amorphous SiO₂ surface with 4.1 OH groups per nm², band of the bend of OH bonded to Si (the lower in wavenumber of 2 such; 2 modes per cell) at the reacting site after the step O-H* + SiMe3(NEt2) → O-SiMe2(NEt2)* + CH4, 1.5 nm² cell | PBEsol (remark: not checked against measurements; one small patch, and a learned potential made the glass; the product may have lower forms; rough, from few k-points) | infrared intensity per cell, sum of the two in-plane polarizations 110 km/mol